Simulation summary

formula & space group & method & remark & E$_{form}$ [eV per atom] & measured \\
\hline
orthorhombic Nb$_5$Pb & Cmmm & HSE06 & - & -0.01 & - \\
tetragonal ordered Cd$_{0.5}$Hg$_{0.5}$S & I$\bar{4}$2d & MACE-MPA-0 (machine-learned potential) & - & -0.39 & - \\
tetragonal aluminium arsenide & P4$_2$/mnm & PBEsol & - & -0.36 & AlAs (F-43m): formation enthalpy = -27.8 kcal/mol (298 K) \\
orthorhombic CaLaAuCu & Amm2 & HSE06 & - & -0.47 & - \\
Cs3AgMoWO8 & P3m1 & AM05 & - & -2.05 & - \\
orthorhombic Au$_2$CdPbS$_2$Se$_2$ & Fmm2 & r2SCAN & - & -0.21 & - \\
cubic Gd$_3$GaO & Pm$\bar{3}$m & MACE-MPA-0 (machine-learned potential) & not the ground state & -1.44 & - \\
trigonal Ti$_2$S$_2$SeTe & P3m1 & HSE06 & doubtful: it includes the strain energy of another functional's geometry & -1.24 & - \\